ScInAl2N4 in R-3m, (11-20) surface, 7.7 Å film by GGA-PBE -> E_surf 2.17 J/m^2